Computed values

## alpha-quartz SiO2 (space group P3221), B on Si's site next to interstitial H, charge +1, spin 1/2, about C1 symmetry, nucleus: O with 1 B at 1.37 Å and 1 Si at 1.63 Å, 2.38 Å from the atom with the most spin
HSE results
remark: HSE06, which gave the structure, may spread the hole too far
isotropic hyperfine interaction with the oxygen-17 nucleus: -2.25 MHz
oxygen-17 anisotropic hyperfine constant b, defined by A∥ = a + 2b: -4.34 MHz
quadrupolar coupling constant χ of oxygen-17: -6.48 MHz
EFG asymmetry parameter η: 0.24
Voronoi spin population of the atom: 0.023 electrons
local s-channel spin population (PAW-sphere projection): 0.001 electrons

## monoclinic hafnium(IV) oxide (space group P2₁/c), missing oxygen atom adjacent to silicon incorporated on the hafnium sublattice, charge +1, spin 1/2, on the O site with 3 Hf at a mean 2.08 Å, about C1 symmetry, nucleus: O with 4 Hf at 2.16 to 2.29 Å, 5.89 Å from the atom with the most spin
PBEsol on HSE06 geometries results
remark: this charge is never the stable one
isotropic hyperfine interaction with the oxygen-17 nucleus: -21.6 MHz
oxygen-17 anisotropic hyperfine constant b, defined by A∥ = a + 2b: -1.48 MHz
quadrupolar coupling constant χ of oxygen-17: -1.26 MHz
Voronoi spin population of the atom: 0.015 electrons